According to Boltzmann equation in PET-MAD, on a structure that the potential relaxed and DFT didn't, Lu$_{2}$ScAlB$_{2}$TeO$_{12}$ in R3 (temperature: 300) has a share of the lattice thermal conductivity that is tunnelling between modes at 300 K by the Boltzmann equation in a learned potential of 3.85 %, a share of the heat-carrying phonons' scattering that is by four-phonon collisions at 300 K by the Boltzmann equation in a learned potential of 3.8 %, a free path beyond which half of the heat is carried at 300 K by the Boltzmann equation in a learned potential of 53.3 nm, a lattice thermal conductivity along a at 300 K by the Boltzmann equation in a learned potential of 7.77 W/(m K), a lattice thermal conductivity along b at 300 K by the Boltzmann equation in a learned potential of 7.77 W/(m K) and a lattice thermal conductivity along c at 300 K by the Boltzmann equation in a learned potential of 5.78 W/(m K). At the Boltzmann equation in PET-MAD, on a structure that the potential relaxed and DFT didn't level, Zn$_{3}$BeSe$_{4}$ in P$\bar{4}$3m (temperature: 300) shows a share of the lattice thermal conductivity that is tunnelling between modes at 300 K by the Boltzmann equation in a learned potential of 1.03 %, a share of the heat-carrying phonons' scattering that is by four-phonon collisions at 300 K by the Boltzmann equation in a learned potential of 13.3 %, a free path beyond which half of the heat is carried at 300 K by the Boltzmann equation in a learned potential of 142.8 nm, a lattice thermal conductivity along a at 300 K by the Boltzmann equation in a learned potential of 17.95 W/(m K), a lattice thermal conductivity along b at 300 K by the Boltzmann equation in a learned potential of 17.95 W/(m K) and a lattice thermal conductivity along c at 300 K by the Boltzmann equation in a learned potential of 17.95 W/(m K). According to Boltzmann equation in PET-MAD, on a structure that the potential relaxed and DFT didn't, Ru$_{3}$Sn$_{4}$Sb$_{3}$ in Im$\bar{3}$m (temperature: 300, grain: 50) has a share of the lattice thermal conductivity that is tunnelling between modes at 300 K by the Boltzmann equation in a learned potential of 8.69 %, a share of the heat-carrying phonons' scattering that is by four-phonon collisions at 300 K by the Boltzmann equation in a learned potential of 4.7 %, a free path beyond which half of the heat is carried at 300 K by the Boltzmann equation in a learned potential of 36.7 nm, a lattice thermal conductivity along a at 300 K by the Boltzmann equation in a learned potential of 3.20 W/(m K), a lattice thermal conductivity along b at 300 K by the Boltzmann equation in a learned potential of 3.20 W/(m K) and a lattice thermal conductivity along c at 300 K by the Boltzmann equation in a learned potential of 3.20 W/(m K). According to Boltzmann equation in PET-MAD, on a structure that the potential relaxed and DFT didn't, ScAlO$_{3}$ in P6$_{3}$/mmc (temperature: 300) has a share of the lattice thermal conductivity that is tunnelling between modes at 300 K by the Boltzmann equation in a learned potential of 2.28 %, a share of the heat-carrying phonons' scattering that is by four-phonon collisions at 300 K by the Boltzmann equation in a learned potential of 4.0 %, a free path beyond which half of the heat is carried at 300 K by the Boltzmann equation in a learned potential of 29.9 nm, a lattice thermal conductivity along a at 300 K by the Boltzmann equation in a learned potential of 25.16 W/(m K), a lattice thermal conductivity along b at 300 K by the Boltzmann equation in a learned potential of 25.16 W/(m K) and a lattice thermal conductivity along c at 300 K by the Boltzmann equation in a learned potential of 15.99 W/(m K). At the Boltzmann equation in PET-MAD, on a structure that the potential relaxed and DFT didn't level, Lu$_{6}$CrO$_{12}$ in R$\bar{3}$ (temperature: 300) shows a share of the lattice thermal conductivity that is tunnelling between modes at 300 K by the Boltzmann equation in a learned potential of 35.96 %, a share of the heat-carrying phonons' scattering that is by four-phonon collisions at 300 K by the Boltzmann equation in a learned potential of 13.1 %, a free path beyond which half of the heat is carried at 300 K by the Boltzmann equation in a learned potential of 10.5 nm, a lattice thermal conductivity along a at 300 K by the Boltzmann equation in a learned potential of 1.58 W/(m K), a lattice thermal conductivity along b at 300 K by the Boltzmann equation in a learned potential of 1.58 W/(m K) and a lattice thermal conductivity along c at 300 K by the Boltzmann equation in a learned potential of 1.97 W/(m K). At the Boltzmann equation in PET-MAD, on a structure that the potential relaxed and DFT didn't level, CuAu$_{2}$VTe$_{4}$ in P$\bar{4}$2m (temperature: 300) shows a share of the lattice thermal conductivity that is tunnelling between modes at 300 K by the Boltzmann equation in a learned potential of 1.40 %, a share of the heat-carrying phonons' scattering that is by four-phonon collisions at 300 K by the Boltzmann equation in a learned potential of 18.8 %, a free path beyond which half of the heat is carried at 300 K by the Boltzmann equation in a learned potential of 168.3 nm, a lattice thermal conductivity along a at 300 K by the Boltzmann equation in a learned potential of 2.61 W/(m K), a lattice thermal conductivity along b at 300 K by the Boltzmann equation in a learned potential of 2.61 W/(m K) and a lattice thermal conductivity along c at 300 K by the Boltzmann equation in a learned potential of 2.90 W/(m K). At the Boltzmann equation in PET-MAD, on a structure that the potential relaxed and DFT didn't level, NaAlGe$_{2}$O$_{6}$ in P$\bar{3}$1m (temperature: 300) shows a share of the lattice thermal conductivity that is tunnelling between modes at 300 K by the Boltzmann equation in a learned potential of 5.12 %, a share of the heat-carrying phonons' scattering that is by four-phonon collisions at 300 K by the Boltzmann equation in a learned potential of 7.6 %, a free path beyond which half of the heat is carried at 300 K by the Boltzmann equation in a learned potential of 11.3 nm, a lattice thermal conductivity along a at 300 K by the Boltzmann equation in a learned potential of 9.40 W/(m K), a lattice thermal conductivity along b at 300 K by the Boltzmann equation in a learned potential of 9.40 W/(m K) and a lattice thermal conductivity along c at 300 K by the Boltzmann equation in a learned potential of 1.73 W/(m K). According to Boltzmann equation in PET-MAD, on a structure that the potential relaxed and DFT didn't, Zn$_{2}$SiO$_{4}$ in I$\bar{4}$2d (temperature: 300) has a share of the lattice thermal conductivity that is tunnelling between modes at 300 K by the Boltzmann equation in a learned potential of 2.37 %, a share of the heat-carrying phonons' scattering that is by four-phonon collisions at 300 K by the Boltzmann equation in a learned potential of 7.9 %, a free path beyond which half of the heat is carried at 300 K by the Boltzmann equation in a learned potential of 68.3 nm, a lattice thermal conductivity along a at 300 K by the Boltzmann equation in a learned potential of 10.74 W/(m K), a lattice thermal conductivity along b at 300 K by the Boltzmann equation in a learned potential of 10.74 W/(m K) and a lattice thermal conductivity along c at 300 K by the Boltzmann equation in a learned potential of 11.43 W/(m K).